Computed values

HSE03 gives the (001) surface plane of V2NiSi2 (C2/m, no. 12) (7.6 Å film) a theoretical band gap Eg of 0.00 eV.